Calculated properties

| crystal | system | functional | remark | log10 θeq of the intact molecule at 250 °C, neglecting reactions |
|---|---|---|---|---|
| amorphous SiO2 with 4.1 OH per nm² | tricarbonyl(trimethylenemethane)ruthenium adsorbed on a full inhibitor layer of butyltrihydroxysilane (bound by Si(nBu)(OH)3 + H* → SiC4H11O2* + H2O; 2.8 per nm²), 1.45 nm² cell, gas at 10 Pa | transition-state theory on HSE06-D3(BJ)//r2SCAN+rVV10 | not checked against measurements; one patch of a glass that a learned potential made; the slab has a lower form; with estimated vibrations | -8.0 |